| crystal | symmetry | method | result |
|---|---|---|---|
| Sr2NiSn6 | P-3m1 | r2SCAN | magnitude of the Ni quadrupole coupling constant 3.58 MHz; highest nuclear quadrupole resonance frequency of nickel 1.79 MHz; tin electric field gradient (Vzz) -9.23 ×10²¹ V/m²; asymmetry parameter of the electric field gradient at Sn 0.51 |
| triclinic C8H16N2O12Se2V2 | P-1, No. 2 | r²SCAN+rVV10 | magnitude of the V quadrupole coupling constant 4.65 MHz; highest nuclear quadrupole resonance frequency of vanadium 0.995 MHz; selenium electric field gradient (Vzz) -34.3 ×10²¹ V/m²; asymmetry parameter of the electric field gradient at Se 0.09 |
| tetragonal Ga2 Ru3 Ta1 | P4/mmm, No. 123 | r2SCAN | magnitude of the Ga quadrupole coupling constant 3.63 MHz; highest nuclear quadrupole resonance frequency of gallium 1.81 MHz |
| Sc4InAlN2 | P-6m2 | r2SCAN | magnitude of the Al quadrupole coupling constant 19.3 MHz; highest nuclear quadrupole resonance frequency of aluminum 5.78 MHz; nitrogen electric field gradient (Vzz) 0.35 ×10²¹ V/m²; asymmetry parameter of the electric field gradient at N 0.00; magnitude of the N quadrupole coupling constant 0.173 MHz; highest nuclear quadrupole resonance frequency of nitrogen 0.130 MHz |
| rhombohedral Ba1 Bi2 Hf1 | R-3m, No. 166 | r²SCAN+rVV10 | magnitude of the Hf quadrupole coupling constant 411 MHz; highest nuclear quadrupole resonance frequency of hafnium 88.1 MHz; bismuth electric field gradient (Vzz) -6.83 ×10²¹ V/m²; asymmetry parameter of the electric field gradient at Bi 0.00; magnitude of the Bi quadrupole coupling constant 69.7 MHz; highest nuclear quadrupole resonance frequency of bismuth 11.6 MHz |
| trigonal Ba1 Mg1 Na2 O8 P2 | P-3, No. 147 | r2SCAN | magnitude of the Ba quadrupole coupling constant 58.7 MHz; highest nuclear quadrupole resonance frequency of barium 29.3 MHz; magnesium electric field gradient (Vzz) 0.072 ×10²¹ V/m²; asymmetry parameter of the electric field gradient at Mg 0.00; magnitude of the Mg quadrupole coupling constant 0.346 MHz; highest nuclear quadrupole resonance frequency of magnesium 0.104 MHz |
| monoclinic Ga2 I8 Na1 U1 | P2/m, No. 10 | r²SCAN+U | magnitude of the Ga quadrupole coupling constant 13.3 MHz; highest nuclear quadrupole resonance frequency of gallium 6.80 MHz |
| triclinic Al1 Bi1 Br6 | P-1, No. 2 | r²SCAN+rVV10 | magnitude of the Al quadrupole coupling constant 3.30 MHz; highest nuclear quadrupole resonance frequency of aluminum 0.976 MHz |
| BaSrZnAl | R3m | r²SCAN+rVV10 | magnitude of the Sr quadrupole coupling constant 11.8 MHz; highest nuclear quadrupole resonance frequency of strontium 1.97 MHz; zinc electric field gradient (Vzz) 7.70 ×10²¹ V/m²; asymmetry parameter of the electric field gradient at Zn 0.00; magnitude of the Zn quadrupole coupling constant 22.7 MHz; highest nuclear quadrupole resonance frequency of zinc 6.81 MHz |
| tetragonal dihydrogen sulfide | I41/acd, No. 142 | r²SCAN+rVV10 | magnitude of the S quadrupole coupling constant 38.8 MHz; highest nuclear quadrupole resonance frequency of sulfur 20.6 MHz |
| hexagonal As1 B1 Ta2 | P63/mmc, No. 194 | r2SCAN | magnitude of the B quadrupole coupling constant 0.126 MHz; highest nuclear quadrupole resonance frequency of boron 0.063 MHz; arsenic electric field gradient (Vzz) -1.83 ×10²¹ V/m²; asymmetry parameter of the electric field gradient at As 0.00; magnitude of the As quadrupole coupling constant 13.8 MHz; highest nuclear quadrupole resonance frequency of arsenic 6.89 MHz |
| monoclinic Cu2 Ni1 O6 Pa1 | C2/c, No. 15 | r²SCAN+U | magnitude of the Ni quadrupole coupling constant 8.87 MHz; highest nuclear quadrupole resonance frequency of nickel 4.44 MHz |
| tetragonal Mg1 Mo1 Pd6 | P4/mmm, No. 123 | r2SCAN | magnitude of the Mo quadrupole coupling constant 0.761 MHz; highest nuclear quadrupole resonance frequency of molybdenum 0.228 MHz |
| triclinic C10H10ClCrNO3 | P-1, No. 2 | r²SCAN+rVV10 | magnitude of the Cr quadrupole coupling constant 25.4 MHz; highest nuclear quadrupole resonance frequency of chromium 12.7 MHz; chlorine electric field gradient (Vzz) 15.2 ×10²¹ V/m²; asymmetry parameter of the electric field gradient at Cl 0.05; magnitude of the Cl quadrupole coupling constant 30.1 MHz; highest nuclear quadrupole resonance frequency of chlorine 15.0 MHz |
| monoclinic In1 Pd6 Sr2 | C2/m, No. 12 | r2SCAN | magnitude of the In quadrupole coupling constant 261 MHz; highest nuclear quadrupole resonance frequency of indium 43.5 MHz |
| tetragonal Gd1 Np1 O4 | P4/mmm, No. 123 | r²SCAN+U | magnitude of the O quadrupole coupling constant 1.43 MHz; highest nuclear quadrupole resonance frequency of oxygen 0.411 MHz |
| tetragonal As2 Nb1 Ni1 Sr1 | I-4m2, No. 119 | r2SCAN | magnitude of the Nb quadrupole coupling constant 23.5 MHz; highest nuclear quadrupole resonance frequency of niobium 3.91 MHz; nickel electric field gradient (Vzz) 2.72 ×10²¹ V/m²; asymmetry parameter of the electric field gradient at Ni 0.00; magnitude of the Ni quadrupole coupling constant 10.7 MHz; highest nuclear quadrupole resonance frequency of nickel 5.33 MHz |
| monoclinic Cs1 Na1 Te3 Ti1 | C2/c, No. 15 | r²SCAN+rVV10 | magnitude of the Na quadrupole coupling constant 0.427 MHz; highest nuclear quadrupole resonance frequency of sodium 0.214 MHz; titanium electric field gradient (Vzz) -1.23 ×10²¹ V/m²; asymmetry parameter of the electric field gradient at Ti 0.65; magnitude of the Ti quadrupole coupling constant 7.36 MHz; highest nuclear quadrupole resonance frequency of titanium 1.51 MHz |
| LiTiSi2O6 | C2/c | r²SCAN+U | magnitude of the Ti quadrupole coupling constant 49.5 MHz; highest nuclear quadrupole resonance frequency of titanium 10.5 MHz; silicon electric field gradient (Vzz) -2.44 ×10²¹ V/m²; asymmetry parameter of the electric field gradient at Si 0.45 |
| monoclinic Li2 Sc2 Se6 Zr1 | C2/m, No. 12 | r2SCAN | magnitude of the Sc quadrupole coupling constant 3.34 MHz; highest nuclear quadrupole resonance frequency of scandium 0.672 MHz; zirconium electric field gradient (Vzz) -1.99 ×10²¹ V/m²; asymmetry parameter of the electric field gradient at Zr 0.23; magnitude of the Zr quadrupole coupling constant 8.48 MHz; highest nuclear quadrupole resonance frequency of zirconium 2.52 MHz |
| orthorhombic Au1 La1 S2 Se1 Sr1 | Cmcm, No. 63 | r²SCAN+rVV10 | magnitude of the S quadrupole coupling constant 16.5 MHz; highest nuclear quadrupole resonance frequency of sulfur 8.23 MHz |
| monoclinic sodium tetrahydroxoborate | P21/c, No. 14 | r²SCAN+rVV10 | magnitude of the B quadrupole coupling constant 0.194 MHz; highest nuclear quadrupole resonance frequency of boron 0.108 MHz |
| monoclinic Cr1 I6 Sb1 | C2, No. 5 | r²SCAN+U+rVV10 | magnitude of the Sb quadrupole coupling constant 7.06 MHz; highest nuclear quadrupole resonance frequency of antimony 1.95 MHz |
| tetragonal Ir1 O1 P1 Y1 | P4/nmm, No. 129 | r2SCAN | magnitude of the O quadrupole coupling constant 0.664 MHz; highest nuclear quadrupole resonance frequency of oxygen 0.199 MHz |